ordered Zn0.25Cd0.75O (P-43m, cubic), -0.5% biaxial strain in the (111) plane | PBE | cell length a: 5.001 Å | density ρ: 6.196 g/cm^3 | average nearest-neighbor distance: 2.089 Å | minimum distance from Zn to its nearest neighbors: 2.009 Å | distance from zinc to the furthest atom in its first coordination sphere: 2.010 Å | (111) out-of-plane strain: 0.449 %
HfNi2Al2 (Pbcm, orthorhombic) | PBE | max. atomic spin moment ms: 0.000 μB
CoAu2InBi (P3m1, trigonal), on the lattice of CoAu2InSb | WC | net magnetization: 0.33 μB/atom
HgS (P63mc, hexagonal) | r2SCAN0 | theoretical direct band gap: 1.165 eV [experiment: HgS (P3121): band gap = 2.0 eV (red form)]